According to r2SCAN meta-GGA, Rh8Pt [I4/mmm] has an ε′(633 nm) of -38 and an optical dielectric constant (imaginary part, 633 nm) of 33.
At the r2SCAN meta-GGA level, Ti2Nb4Mo3 [P-3m1, trigonal] shows an average interband contribution to Im(ε) in the 800–2500 nm range of 55.
At the r²SCAN+rVV10 level, (NH4)2MgF4 [P21/c, monoclinic] shows an elastic constant C11 of 84.4 GPa, an elastic constant C12 of 29.0 GPa, an elastic constant C13 of 41.5 GPa, an elastic constant C22 of 93.2 GPa, an elastic constant C23 of 31.8 GPa and an elastic constant C33 of 98.8 GPa.
At the r2SCAN meta-GGA level, Y4Ga3Sn [Imm2] shows a DOS(E_F) (with SOC) of 0.59 per eV per atom.
According to r2SCAN meta-GGA, WCrSi2 [P4mm] has a ρλ along the worst axis of 27.8 ×10⁻¹⁶ Ω m².
At the r2SCAN meta-GGA level, Zr4GaC2Bi [P-6m2, hexagonal] shows a DOS(E_F) (with SOC) of 0.30 per eV per atom.
At the r²SCAN+rVV10 level, ZrTeS [P63mc] shows an average volume of zirconium atoms by Bader partitioning of 13.7 Å^3, an average volume of tellurium atoms by Bader partitioning of 38.2 Å^3 and an average volume of sulfur atoms by Bader partitioning of 29.8 Å^3.
According to r²SCAN+rVV10, Ta2NbTe2Se4 [P3m1, trigonal] has a density of states at the Fermi energy of 0.44 per eV per atom.
At the r²SCAN+rVV10 level, C13H9ClOS [P21] shows an elastic constant C44 of 11.6 GPa, an elastic constant C55 of 4.4 GPa, an elastic constant C66 of 4.0 GPa, an elastic constant C15 of 1.4 GPa, an elastic constant C25 of 1.4 GPa and an elastic constant C35 of 0.7 GPa.
According to r²SCAN+U+rVV10, MnSb2F8 [C2/m, monoclinic] has an effective mass of electrons in the layer plane of 1.9 m₀, an electron effective mass m_n* (density of states) of 1.2 m₀, an electron effective density of states (Nc) at 300 K of 3.3e+19 per cm³, an E(next same-spin CB) − E(lowest CB) of 0.06 eV, a m_h of 9.9 m₀ and an in-plane hole mass of 12 m₀.
At the r2SCAN meta-GGA level, Y2FeAuC [P4/mmm, tetragonal] shows an yttrium 4d occupation number per atom of 2.1, an occupied Y 4d band centre relative to E_F of -2.53 eV, an iron 3d occupation number per atom of 6.7, an occupied Fe 3d band centre relative to E_F of -2.35 eV, a gold 5d occupation number per atom of 9.6 and an occupied Au 5d band centre relative to E_F of -4.90 eV.
According to r2SCAN meta-GGA, MgV4Ir5 [P4/mmm] has an ε′(633 nm) of 2.8 and an optical dielectric constant (imaginary part, 633 nm) of 32.
At the r²SCAN+U level, NaYNiWO6 [P21, monoclinic] shows an electron band mass of 11.00 m₀.
According to HSE06 hybrid DFT, RbCaFe2Br8 [P-1] has a calculated band gap of 1.5 eV.
At the r²SCAN+rVV10 level, YAg2Cl5 [C2/c, monoclinic] shows a conduction-band effective mass along b of 0.40 m₀, an effective mass of electrons at an angle of 7° to [101] of 0.41 m₀ and an effective mass of electrons at an angle of 9° to [10−1] of 0.56 m₀.
According to r²SCAN+rVV10, InPS4 [P-42c, tetragonal] has an energy above the hull (EAH) of 59 meV/atom, an E_coh per atom of 3.52 eV atom⁻¹ and a ρ of 2.92 g/cm3. Measurements on InPS4 (tetragonal, I-4) find a density of 3.16 g/cm³.
According to r2SCAN meta-GGA, Co2Ni2Pt [C2/m] has a 450 nm reflectance of 65 %, a 550 nm reflectance of 66 %, a 633 nm reflectance of 67 % and a 650 nm reflectance of 66 %.
According to r2SCAN meta-GGA, Y2Ni4AuAs3 [P-4m2, tetragonal] has an yttrium 4d density of states at the Fermi energy per eV per yttrium atom of 0.56, a nickel 3d density of states at the Fermi energy per eV per nickel atom of 0.67, a gold 5d density of states at the Fermi energy per eV per gold atom of 0.13, an arsenic 4s density of states at the Fermi energy per eV per arsenic atom of 0.028 and an arsenic 4p density of states at the Fermi energy per eV per arsenic atom of 0.32.
At the r²SCAN+U level, LaCrTeO6 [P-31c, trigonal] shows a shear modulus of 59.6 GPa, an elastic modulus (E) of 158 GPa, a Poisson ratio (ν) of 0.32, a ρ of 5.70 g/cm3, a bulk modulus of 143 GPa and a universal anisotropic index of 0.77.
According to r2SCAN meta-GGA, Sr2Ag4ZnAl3 [P-4m2, tetragonal] has a 450 nm reflectance of 69 %, a 550 nm reflectance of 73 %, a 633 nm reflectance of 73 % and a 650 nm reflectance of 72 %.
At the r²SCAN+rVV10 level, KAg2AsBr6 [R3] shows an electron effective mass m_n* (density of states) of 0.99 m₀, an electron effective density of states (Nc) at 300 K of 2.5e+19 per cm³, an energy distance from the lowest conduction band to the next of 0.36 eV, a m_h of 1.5 m₀, a density of states effective mass of holes of 4.9 m₀ and an effective valence band density of states (300 K) of 2.7e+20 per cm³.
According to r2SCAN meta-GGA, EuScAs [I4/mmm, tetragonal] has an average interband contribution to Im(ε) in the 800–2500 nm range of 13.
At the r2SCAN meta-GGA level, CaLa3Y3 [P-1, triclinic] shows a normalized volume derivative of the magnetic moment, (V/M)(dM/dV) of 1.34 and a bulk modulus of 28.0 GPa.
According to r2SCAN meta-GGA, VNi9Zn2 [P4/mmm, tetragonal] has a vanadium 3d occupation number per atom of 4.0, an occupied V 3d band centre relative to E_F of -2.76 eV, a nickel 3d occupation number per atom of 8.9, an occupied Ni 3d band centre relative to E_F of -2.03 eV, a zinc 3d occupation number per atom of 10 and an occupied Zn 3d band centre relative to E_F of -7.24 eV.
According to r2SCAN meta-GGA, Rh2PdZn3 [Cmmm, orthorhombic] has a 450 nm reflectance of 52 %, a 550 nm reflectance of 53 %, a 633 nm reflectance of 54 % and a 650 nm reflectance of 54 %.
At the r2SCAN meta-GGA level, Hf2RhPt5 [Pbam, orthorhombic] shows an average volume of hafnium atoms by Bader partitioning of 11.4 Å^3, an average volume of rhodium atoms by Bader partitioning of 15.6 Å^3 and an average volume of platinum atoms by Bader partitioning of 17.7 Å^3.
According to r2SCAN meta-GGA, AgCd2ZnF8 [P-1, triclinic] has an E_f of -2.2 eV atom⁻¹.
According to r²SCAN shifted to the HSE06 gap, RbSr(CO3)F [P-6m2, hexagonal] has a static refractive index n(0) of 1.53, an optical permittivity ε_opt of 2.34, an index of refraction at 589 nm of 1.54, a birefringence Δn at long wavelengths of 0.093, a 589 nm birefringence of 0.098 and an Abbe number (ν_d) of 74.
According to r²SCAN+rVV10, C6H9N3O2 [P212121] has an E_f of -0.3 eV atom⁻¹.
According to r²SCAN+U, InVO(PO4) [P-1, triclinic] has an abs(C_Q) for V of 10.4 MHz, a highest V NQR frequency of 2.24 MHz, an electric field gradient V_zz at P of -0.46 ×10²¹ V/m² and an EFG asymmetry parameter η at the P site of 0.90.
According to r2SCAN meta-GGA, La6NiPt2 [P21/c, monoclinic] has a plasma frequency ω_p of 1.81 eV, a v_F,rms of 2.09 ×10⁵ m/s, a ρ_0 × λ of 34.3 ×10⁻¹⁶ Ω m², a ħω_p,min of 1.72 eV, a largest intraband plasma frequency of 1.91 eV and a ρ_0λ along the best axis of 32.0 ×10⁻¹⁶ Ω m².
At the r²SCAN+U level, AgNiF6 [R-3, rhombohedral] shows a pressure derivative of the band gap of -33.5 meV/GPa, a calculated dE_g/d ln V of 1.11 eV, a calculated volume deformation potential of the minimum direct band gap of 1.37 eV, a normalized volume derivative of the magnetic moment, (V/M)(dM/dV) of 0.00 and a bulk modulus of 33.2 GPa.